CdSnAsP (Cc) by r²SCAN+rVV10 -> rms displacement at 298 K (Cd, a) 0.126 Å, rms displacement at 298 K (Cd, b) 0.126 Å, rms displacement at 298 K (Cd, c) 0.130 Å, rms displacement at 298 K (Sn, a) 0.102 Å, rms displacement at 298 K (Sn, b) 0.103 Å, rms displacement at 298 K (Sn, c) 0.098 Å
SrRuTeO6 (P312, No. 149) by r²SCAN -> rms displacement at 298 K (Sr, c) 0.077 Å, rms displacement at 298 K (Sr, perpendicular to c) 0.094 Å, rms displacement at 298 K (Ru, c) 0.077 Å, rms displacement at 298 K (Ru, perpendicular to c) 0.066 Å, rms displacement at 298 K (Te, c) 0.082 Å, rms displacement at 298 K (Te, perpendicular to c) 0.062 Å
BaNiAtO6 (C2) by r²SCAN+U -> rms displacement at 298 K (Ba, a) 0.102 Å, rms displacement at 298 K (Ba, b) 0.108 Å, rms displacement at 298 K (Ba, c) 0.079 Å, rms displacement at 298 K (Ni, a) 0.074 Å, rms displacement at 298 K (Ni, b) 0.068 Å, rms displacement at 298 K (Ni, c) 0.089 Å
BaGa2GeSe6 (P1, No. 1) by r²SCAN+rVV10 -> rms displacement at 298 K (Ba, a) 0.157 Å, rms displacement at 298 K (Ba, b) 0.159 Å, rms displacement at 298 K (Ba, c) 0.155 Å, rms displacement at 298 K (Ga, a) 0.114 Å, rms displacement at 298 K (Ga, b) 0.108 Å, rms displacement at 298 K (Ga, c) 0.107 Å
Sr2FeScO5 (Cmc21) by r²SCAN+U -> rms displacement at 298 K (Sr, a) 0.070 Å, rms displacement at 298 K (Sr, b) 0.073 Å, rms displacement at 298 K (Sr, c) 0.090 Å, rms displacement at 298 K (Fe, a) 0.061 Å, rms displacement at 298 K (Fe, b) 0.072 Å, rms displacement at 298 K (Fe, c) 0.076 Å
Mg5Te4S (I-4m2) by r²SCAN+rVV10 -> rms displacement at 298 K (Mg, c) 0.148 Å, rms displacement at 298 K (Mg, perpendicular to c) 0.137 Å, rms displacement at 298 K (Te, c) 0.138 Å, rms displacement at 298 K (Te, perpendicular to c) 0.130 Å, rms displacement at 298 K (S, c) 0.137 Å, rms displacement at 298 K (S, perpendicular to c) 0.114 Å
Ag4CdGe2S7 (Cc) by r²SCAN -> rms displacement at 298 K (Ag, a) 0.193 Å, rms displacement at 298 K (Ag, b) 0.216 Å, rms displacement at 298 K (Ag, c) 0.191 Å, rms displacement at 298 K (Cd, a) 0.146 Å, rms displacement at 298 K (Cd, b) 0.151 Å, rms displacement at 298 K (Cd, c) 0.148 Å
RbWO(P2O7) (P21/c, No. 14) by r²SCAN+U -> rms displacement at 298 K (P, a) 0.076 Å, rms displacement at 298 K (P, b) 0.081 Å, rms displacement at 298 K (P, c) 0.087 Å, rms displacement at 298 K (O, a) 0.112 Å, rms displacement at 298 K (O, b) 0.119 Å, rms displacement at 298 K (O, c) 0.118 Å